Calculated properties

PBEsol gives the band of the antisymmetric N-H stretch of hydrogen-bonded NH2 bonded to Si (one mode per cell) at the reacting site before the step N-H* + SiMe3(NMe2) → N-SiMe3* + HNMe2 on amorphous Si₃N₄ with 4.3 NH₂/nm² and 4.3 NH/nm² (lateral cell size 1.2 nm²) (remark: not checked against measurements; one small patch, and a learned potential made the glass) an infrared intensity (per cell, field normal to the surface) of 2.4 km/mol.
r2SCAN ΔSCF on HSE06 geometries gives an O atom (bonded to 2 Si at 1.61 to 1.65 Å with an angle of 138°; 3.3 Å from the defect's centre; 0.4 Å into the amorphous SiO2 from the interface) at a Si dangling bond (backed by three Si, a centre of the Pb family) (charge 0; spin moment 1 μB; 1.0 Å into the Si0.75Ge0.25 from the interface) in a stack of SiO2 on Si0.75Ge0.25(110) strained to Si (remark: atoms' shifts narrowly missed their lab check; one small model of the interface; the mean of any spin-split line) a core-level O 1s binding-energy shift (relative to the same atom without the defect) of -0.01 eV.
r2SCAN+rVV10 predicts that the removal of one surface atom as IrF6(g) on (2×2) fcc-hollow O adlayer (0.25 ML) on Ir(111) with a further 23.6 F per nm² adsorbed (lateral cell area of 1.02 nm²) (remark: not checked against measurements; a rebuilt layer, which a real surface needn't reach; an upper bound) has a removal energy (at the easiest site found, with any ligands taken from the surface) of 1.96 eV.
rev-vdW-DF2//r2SCAN+rVV10 predicts that the etch step (*Si)2SiF2 + Br2(g) → (*Si)SiBrF2 + *SiBr (Br2 breaking the Si-Si back bond; once the site has reacted with 1 F2) on Si(111) with a monolayer of F (one on each outermost Si atom) (periodic slab with a lateral area of 1.15 nm²) (remark: not checked against measurements; an adsorbed atom starts beneath the surface; other bonds change too) has a reaction energy (from the separated reactants to the product) of -1.03 eV and a reaction energy (from the separated reactants to the product, at the best site found) of -1.13 eV.
harmonic transition-state theory on optB88-vdW//rev-vdW-DF2 gives the F-transfer step from adsorbed Al(CH₃)F to the Pt(111) surface, Al(CH₃)F* → Al(CH₃)* + F* (remark: the same calculation in rev-vdW-DF2 missed its lab check on barriers; a bond is so stretched that an adsorbate may be little more than its pieces) a log10 of the forward rate constant in s⁻¹ (200 °C) of -7.5, a log10 of the forward rate constant in s⁻¹ (300 °C) of -3.8 and a log10 of the forward rate constant in s⁻¹ (400 °C) of -1.2.
RPBE//rev-vdW-DF2 predicts that the reaction HCOOH* → COOH* + H* on Rh(211) precovered with 1.7 hfac per nm² (1.78 nm² cell, hfac: hexafluoroacetylacetonate) (remark: the layer has a lower arrangement that the search missed; the search may have missed a lower arrangement of the layer; any barrier to entering the layer is left out; the saddle is mainly another motion than the bond's breaking) has an energy of the transition state relative to the gas-phase reactant of 0.31 eV.
transition-state theory with Eckart tunneling on ωB97M-V//ωB97X-D3(BJ) gives the reaction of Zr(CH₃O)₂Cl₂ with CH₃OH to form Zr(CH₃O)₃Cl and HCl in the gas phase (remark: this method missed its lab check on rates) a log10 of the rate constant in cm³ molecule⁻¹ s⁻¹ (100 °C, high-pressure limit) of -16.3, a log10 of the rate constant in cm³ molecule⁻¹ s⁻¹ (200 °C, high-pressure limit) of -15.9, a log10 of the rate constant in cm³ molecule⁻¹ s⁻¹ (300 °C, high-pressure limit) of -15.7 and a log10 of the rate constant in cm³ molecule⁻¹ s⁻¹ (400 °C, high-pressure limit) of -15.5.
LAK on r2SCAN geometries predicts that an O atom (bonded to 2 In, 1 Ga and 1 Zn; 3.40 Å from the defect) at interstitial H (charge +1; as a hydroxyl; nearest metals Zn at 2.4 Å, In at 2.5 Å, Zn at 2.5 Å, In at 2.6 Å and Zn at 2.7 Å) in amorphous oxide with a metal composition of In:Ga:Zn = 1:1:4 (remark: such values missed their lab check; a learned potential made the glass; includes a lasting rearrangement of the glass; the sign means little, as η is near 1) has a quadrupole coupling C_Q of ¹⁷O of -1.38 MHz.
LAK on r2SCAN geometries predicts that a Ga atom (bonded to 5 O; 2.63 Å from the defect) at an O vacancy (charge 0; the missing O was bonded to 2 Ga; nearest metals Ga at 1.6 Å, Ga at 1.7 Å, Ga at 2.6 Å, In at 3.3 Å and In at 3.5 Å) in a-In-Ga-O (cation ratio In:Ga = 1:2) (remark: such values missed their lab check; a learned potential made the glass) has a quadrupole coupling C_Q of ⁷¹Ga of 17.1 MHz.
transition-state theory on r2SCAN+rVV10 predicts that the reaction Ge-Ge + NH3 → Ge-NH2 + H-Ge of one molecule with one Ge-Ge bond in GeSe (amorphous) (one typical site, d(Ge–Ge) = 2.64 Å, attacked Ge bound to 2 Se + 1 Ge, leaving Ge to 2 Se + 2 Ge, ∠(attacked–leaving–neighbor) = 109°, 111°, 131°) (remark: not checked against measurements; a learned potential made the glass; other bonds change too; may be several orders of magnitude too high; no tunnelling or back reaction) has a log10 of the rate constant in s⁻¹ (once the molecule is beside the bond, 25 °C) of -16.4.
r2SCAN+rVV10 predicts that a Co atom (in CoHS; bonded to S, and to 2 O of the surface) of the adsorbed product of the step O-Co(C5H5)* + H2S → O-Co(SH)* + CpH (earlier: CoCp2 binds at O-H and loses Cp as CpH) on α-cristobalite SiO₂ (101) with silanol number αOH = 4.9 nm⁻² (single silanols) (surface coverage 0.61 nm⁻²) (remark: the product may have lower forms) has a bond length Co-S of 2.19 Å, a shortest bond length Co-O (to the surface) of 1.83 Å, a longest bond length Co-O (to the surface) of 2.08 Å and a height above the adsorbate-free surface's top heavy atom of 0.5 Å.
r2SCAN+rVV10//rev-vdW-DF2 predicts that the reaction Ru(CH2CHCHCH2)(CO)3* → Ru(CH2CHCHCH2)(CO)2* + CO* on Ru(0001) precovered with 1.9 CH2CHCHCH2 per nm² (1.59 nm² cell) (remark: the same calculation in rev-vdW-DF2 missed its lab check on clean surfaces' barriers) has an energy of the transition state relative to the gas-phase reactant of -3.96 eV and an energy of the transition state less that on the clean surface, both relative to the gas of 0.16 eV.
r²SCAN predicts that Ru substituting for Si at the coincidence interface of tetragonal MoSi2(110) with Ta-terminated WC-type TaN(0001) (substituting for Si 1.0 Å from the interface plane, one solute atom per 0.71 nm², matched at 4:9 surface cells, rotated by 0.1°, TaN strained by 2.8% and 2.5%) (remark: not checked against measurements; an idealized interface, with no sites tried inside the TaN; may not be fully relaxed) has a segregation energy from a substitutional site in bulk MoSi2 (negative if bound) of -3.26 eV.
HSE06 predicts that interstitial-type O defect near the boundary of non-crystalline Al₂O₃ on non-crystalline In₃GaZn₂O₈ (a-In₃GaZn₂O₈, 2.6 Å from interface 2, bonding 1 O + 1 Zn (charge +1) / 1 Ga + 1 In + 1 Zn (charge -2)) (remark: one site in one model; its depth differs with its charge) has a net spin moment (charge state -2) of 0.00 μB, a length of the O atom's shortest bond, to Ga (charge state -2) of 1.820 Å and an intrinsic atomic orbital (IAO) charge of the O atom (charge state -2) of -0.95 e.
RPBE on r2SCAN geometries gives vacancy-mediated Be diffusion in Ti (titanium) (P6₃/mmc) (on the Ti sublattice, in a pair with one Ti vacancy) (remark: not checked against measurements) a migration barrier (within the (001) plane) of 0.94 eV, a upper bound on the migration barrier (in all three dimensions) of 1.11 eV, a top of the highest hop in which the guest moves (above the lowest guest-vacancy pair) of 0.94 eV and a solute-vacancy binding energy (positive if they attract) of 0.01 eV.
PBEsol gives a single Bi adatom on W(100) (remark: the same calculation in r2SCAN+rVV10 missed its lab check on barriers) a hopping diffusion barrier in the easiest direction of 0.960 eV and a hopping diffusion barrier in the second easiest direction of 1.231 eV.
r2SCAN on PBEsol geometries predicts that a random distribution of Ir on the Al sublattice of Al₃Sc (scandium trialuminide) (Pm3̄m) (12.0 defects per 100 lattice sites, i.e. 16% of the Al sublattice) has a density of states at the Fermi level of 0.39 states/(eV atom).
HSE06 on r2SCAN geometries predicts that an O atom (neighbours Ga at 1.84 Å (which has 4 O), Ga at 1.85 Å (3 O), Zn at 1.97 Å (4 O); 3.04 Å from the defect) at an O vacancy with one H 4.3 Å away (charge 0; as H on metal; the missing O was bonded to 3 Ga; the metals nearest to the vacant site are Ga at 1.7 Å, Zn at 2.0 Å, In at 2.1 Å, Ga at 3.1 Å and Zn at 3.4 Å) in amorphous oxide with a metal composition of In:Ga:Zn = 1:4:1 (remark: a learned potential made the glass; this form is never the stable one in HSE06) has a net s spin on the atom (in its PAW sphere) of 0.006 electrons and a net p spin on the atom (in its PAW sphere) of 0.072 electrons.
optB86b-vdW on r2SCAN geometries gives Sb on Ta's site in Ta4N5 (I4/m) (remark: not checked against measurements) a solution energy (against bulk Sb and bulk Ta) of 6.70 eV.
RPBE//rev-vdW-DF2 gives SiH₂Cl₂* → SiHCl₂* + H* on F-precovered, Si-terminated Mo₃Si(110) (14.8 F/nm²) (simulation cell of 1.35 nm² in the surface plane) (remark: the layer has a lower arrangement that the search missed; the surface itself rearranges; counts from the reactant's rearranged layer; may include a further rebuilding of the surface) an energy of the transition state relative to the gas-phase reactant of 2.53 eV.
r2SCAN on r2SCAN+rVV10 geometries predicts that a free-standing (1̄11) slab of monoclinic (P21/c) Hf₀.₅Zr₀.₅O₂ with 6 cation layers (Hf–Zr alternating planes, no adsorbates, 2 In_Hf + 1 V_O / 44 Å², dopants in the outermost cation layer) (remark: the same calculation in r2SCAN+rVV10 missed its lab check) has a segregation energy from the film's middle (negative if favorable) of -0.889 eV per In.
r2SCAN+rVV10 predicts that SiMe3Cl adsorbed on bare amorphous Al2O3 (undissociated, 0.90 molecules/nm²) (remark: not checked against measurements; one small patch, and a learned potential made the glass; at best metastable, as a reacted form is lower in r2SCAN+rVV10) has an adsorption energy (negative if bound) of -0.92 eV.
LAK ΔSCF on r2SCAN geometries predicts that a hydroxyl's O at interstitial H (charge +1) in amorphous In-Ga-Zn oxide (In:Ga:Zn = 4:2:3) (remark: a learned potential made the glass; some sites aren't minima in HSE06; some sites include a lasting rearrangement of the glass) has a scatter (1σ) of the core-level O 1s binding-energy shift (over 24 sites) of 0.37 eV.
DD-r2SCAN gives Li_Mg in MgO (magnesia) (μ_tot(q = 0) = 1 μB, μ_tot(q = -1) = 0 μB) a transition level above valence band (0/-1) of 1.43 eV and a transition level below conduction band (0/-1) of 7.19 eV. As measured, MgO (Fm-3m) has a defect level above the valence band of 0.6 eV (for Li, acceptor on Mg site, hole release energy).
HSE06 ΔSCF on r2SCAN+rVV10 geometries predicts that a Cl atom (in AlCl2; bonded to Al, and to Hf of the surface; accepting an H bond from O) of reacted AlCl3 (split into AlCl2 (on Hf and O) and Cl (on Hf)) on hydroxylated monoclinic HfO2(001), with 7.6 bridging OH per nm² (coverage 0.95 per nm²) (remark: not checked against measurements; other products may be lower) has a core-level Cl 2p3/2 binding-energy shift (relative to Cl bonded to Al in gaseous AlCl3) of -2.52 eV.
DD-r2SCAN gives the Hᵢ–Zn_Cu center in cuprite copper(I) oxide (lowest-energy configuration for each charge state) (remark: the supercell may bias an open shell's anisotropy; not checked against measurements) a slope of the formation energy with tensile biaxial strain in the (001) plane (charge -1, Fermi level at the valence band top, minimum over orientations) of -31 meV/%, a slope of the formation energy with tensile biaxial strain in the (001) plane (charge -1, Fermi level at the valence band top, maximum over orientations) of 33 meV/%, a slope of the formation energy with tensile strain under uniaxial stress along [110] (charge -1, Fermi level at the valence band top, minimum over orientations) of -27 meV/% and a slope of the formation energy with tensile strain under uniaxial stress along [110] (charge -1, Fermi level at the valence band top, maximum over orientations) of 33 meV/%.
r²SCAN predicts that zinc blende GaN with Ca on 12.5% of the cation sites and Sn on 12.5% of the cation sites (stress-free, one quasi-random Ga36Ca6Sn6N48 cell) (remark: not checked against measurements) has a lattice constant a of 4.645 Å.
HSE06 + transition-state theory with r2SCAN prefactors predicts that an O vacancy in amorphous In-Al oxide (In:Al = 2:1) (mean over sites) (remark: a learned potential made the glass; not checked against measurements) has a log10 of the lowest-barrier hop's rate per second (charge +2, the vacancy moves, at 100 °C) of 5.2 and a log10 of the lowest-barrier hop's rate per second (charge +2, the vacancy moves, at 250 °C) of 7.5.
optB86b-vdW on r2SCAN geometries gives vacancy-mediated Sc diffusion in TiC (titanium monocarbide) (Fm3̄m) (on the Ti sublattice, in a pair with one Ti vacancy) (remark: the same calculation in r2SCAN missed its lab check; an upper bound; a lower path may be missing) an activation energy of diffusion at a fixed vacancy concentration of 5.60 eV.
DD-r2SCAN predicts that interstitial H in 2H-WS2 (P63/mmc) (net spin 0 μB at charge +1 and 1 μB at charge 0, in a metastable form at charge +1) (remark: such values missed their lab check) has a vertical photoionization energy (electron release from charge 0) of 1.24 eV and a vertical emission energy if radiative (hole capture at charge 0) of 0.27 eV.
r²SCAN gives an O atom (bonded to 2 Ga and 1 Zn; 3.81 Å from the defect) at interstitial H (charge -1; as a hydroxyl; nearest metals Ga at 2.3 Å, Zn at 2.5 Å, Ga at 2.7 Å, Zn at 2.8 Å and Ga at 2.9 Å) in a-Ga-Zn-O (cation ratio Ga:Zn = 2:1) (remark: such values missed their lab check; a learned potential made the glass; metals trap two of the electrons) a quadrupole coupling C_Q of ¹⁷O of 5.00 MHz and a field-gradient asymmetry η of 0.44.
PBEsol on HSE06 geometries gives Ir_Ga in monoclinic gallium(III) oxide (charge +1, spin 1/2, on the Ga site with 6 O at a mean 2.00 Å, about Cs symmetry, nucleus: Ir with 6 O at 1.95 to 2.04 Å, part of the defect and with the most spin) a net spin on the atom (in its Voronoi cell) of 0.600 electrons.